DFT results

We ran B2GP-PLYP-D3(BJ)//ωB97X-D3(BJ) on the gas-phase dissociative electron attachment e⁻ + WF3Cl3 → WF3Cl2 + Cl⁻ (remark: not checked against measurements) and found that its thermodynamic threshold energy at 0 K is -0.75 eV.
When the gas-phase ion-pair formation e⁻ + Ru(PF3)3 → Ru(PF3)2⁺ + PF3⁻ + e⁻ is calculated with B2GP-PLYP-D3(BJ)//ωB97X-D3(BJ) (remark: not checked against measurements; a ground state's spin is unsure), the thermodynamic threshold energy at 0 K is 9.60 eV.
We ran PBE0-D3(BJ)//ωB97X-D3(BJ) on the gas-phase DEA reaction Nb(O)H₂ + e⁻ → Nb(O)H + H⁻ (remark: not checked against measurements) and found that its thermodynamic threshold energy at 0 K is 2.18 eV.
We ran CCSD(T)//ωB97X-D3(BJ) on RuO(OH)⁻ formation through loss of neutral OH in DEA to gaseous RuO(OH)₂ (remark: not checked against measurements; some of this molecule's thresholds have a large triples correction; a ground state's spin is unsure) and found that its thermodynamic threshold energy at 0 K is 1.54 eV.
When the gas-phase DEA pathway from InH(NH₂)₂ to the fragment anion NH₂⁻ and its neutral counterpart InH(NH₂) is calculated with CCSD(T)//ωB97X-D3(BJ) (remark: not checked against measurements), the thermodynamic threshold energy at 0 K is 2.48 eV.
When the gas-phase electron-impact dissociative ionization MoI₃ + e⁻ → I⁺ + MoI₂ + 2e⁻ is calculated with r2SCAN-D4//ωB97X-D3(BJ) (remark: not checked against measurements; includes a large, rough spin-orbit shift), the thermodynamic threshold energy at 0 K is 13.05 eV.
We ran PBE0-D3(BJ)//ωB97X-D3(BJ) on electron-induced dipolar dissociation (DD) of an isolated AsBr molecule into As⁺ and Br⁻ (remark: not checked against measurements; an atom's spin-orbit lowering may be too small) and found that its thermodynamic threshold energy at 0 K is 9.30 eV.
When the gas-phase dissociative electron attachment e⁻ + GaMe2(OSiH3) → GaMe(OSiH3) + CH3⁻ is calculated with r2SCAN-D4//ωB97X-D3(BJ) (remark: not checked against measurements), the thermodynamic threshold energy at 0 K is 3.06 eV.
When the gas-phase dissociative electron attachment e⁻ + ScCp3 → ScCp2 + Cp⁻ is calculated with PBE0-D3(BJ)//ωB97X-D3(BJ) (remark: not checked against measurements), the thermodynamic threshold energy at 0 K is 1.17 eV.
When the gas-phase electron-impact dissociative ionization ZrH₄ + e⁻ → H⁺ + ZrH₃ + 2e⁻ is calculated with B2GP-PLYP-D3(BJ)//ωB97X-D3(BJ) (remark: not checked against measurements), the thermodynamic threshold energy at 0 K is 16.57 eV.
We ran PBE0-D3(BJ)//ωB97X-D3(BJ) on F-atom loss on electron ionization of gaseous SiF₂(NCO) (products: SiF(NCO)⁺ + F + 2 e⁻) (remark: not checked against measurements) and found that its thermodynamic threshold energy at 0 K is 14.32 eV.
When the gas-phase dissociative electron attachment e⁻ + BH(OiPr) → B(OiPr) + H⁻ is calculated with CCSD(T)//ωB97X-D3(BJ) (remark: not checked against measurements), the thermodynamic threshold energy at 0 K is 1.57 eV.
We ran r2SCAN-D4//ωB97X-D3(BJ) on the gas-phase dissociative electron attachment e⁻ + GaCl2(dmae) → GaCl(dmae)⁻ + Cl (dmae: 2-dimethylaminoethoxo) (remark: not checked against measurements) and found that its thermodynamic threshold energy at 0 K is 2.64 eV.
We ran B2GP-PLYP-D3(BJ)//ωB97X-D3(BJ) on the gas-phase dissociative ionization e⁻ + MoFCl2 → MoCl2 + F⁺ + 2 e⁻ (remark: not checked against measurements) and found that its thermodynamic threshold energy at 0 K is 22.59 eV.
When the gas-phase dissociative electron attachment e⁻ + RhMeCl2 → RhCl2 + CH3⁻ is calculated with PBE0-D3(BJ)//ωB97X-D3(BJ) (remark: not checked against measurements; a ground state's spin is unsure), the thermodynamic threshold energy at 0 K is 2.01 eV.
When the gas-phase ion-pair formation e⁻ + CrOBr3 → CrBr3⁺ + O⁻ + e⁻ is calculated with B2GP-PLYP-D3(BJ)//ωB97X-D3(BJ) (remark: not checked against measurements; spin-contaminated; a ground state's spin is unsure), the thermodynamic threshold energy at 0 K is 12.77 eV.
We ran B2GP-PLYP-D3(BJ)//ωB97X-D3(BJ) on the reaction InCl₃(CO)(g) + e⁻ → InCl₃⁺(g) + CO(g) + 2e⁻ (remark: not checked against measurements) and found that its thermodynamic threshold energy at 0 K is 11.37 eV.
We ran CCSD(T)//ωB97X-D3(BJ) on the gas-phase ion-pair formation e⁻ + WCpH → WH⁺ + Cp⁻ + e⁻ (remark: not checked against measurements) and found that its thermodynamic threshold energy at 0 K is 10.32 eV.
We ran r2SCAN-D4//ωB97X-D3(BJ) on the gas-phase dissociative ionization e⁻ + Si(NMe2)3(NEtMe) → Si(NMe2)2(NEtMe) + NMe2⁺ + 2 e⁻ (remark: not checked against measurements; a ground state's spin is unsure; the ion is taken intact, though it has a lower isomer) and found that its thermodynamic threshold energy at 0 K is 12.44 eV.
When the gas-phase ion-pair formation e⁻ + Zr(MeCp)2Me(OMe) → Zr(MeCp)Me(OMe)⁺ + MeCp⁻ + e⁻ is calculated with ωB97M-V//ωB97X-D3(BJ) (remark: not checked against measurements), the thermodynamic threshold energy at 0 K is 8.11 eV.
When the gas-phase dissociative electron attachment e⁻ + BCl(NEtMe) → B(NEtMe) + Cl⁻ is calculated with B2GP-PLYP-D3(BJ)//ωB97X-D3(BJ) (remark: not checked against measurements), the thermodynamic threshold energy at 0 K is 0.28 eV.
When ion-pair production in the gas phase (e + GaH₂(OH) → GaH(OH)⁺ + H⁻ + e) is calculated with r2SCAN-D4//ωB97X-D3(BJ) (remark: not checked against measurements), the thermodynamic threshold energy at 0 K is 9.96 eV.
We ran r2SCAN-D4//ωB97X-D3(BJ) on the electron-induced heterolysis ZrO(OH) → ZrO⁺ + OH⁻ in the gas phase (remark: not checked against measurements) and found that its thermodynamic threshold energy at 0 K is 10.32 eV.
When the gas-phase dissociative electron attachment e⁻ + Si(tBu)F3 → SiF3 + tBu⁻ is calculated with ωB97M-V//ωB97X-D3(BJ) (remark: not checked against measurements), the thermodynamic threshold energy at 0 K is 4.13 eV.